Computed values

We ran PBE+U on Cs2Li3MnO4 [Ibam] and found that its lattice constant a is 5.209 Å, its lattice constant b is 10.37 Å and its lattice constant c is 11.61 Å.
We ran PBE+D3 on Na4TeO5 [P-1] and found that its calculated smallest direct gap is 2.109 eV.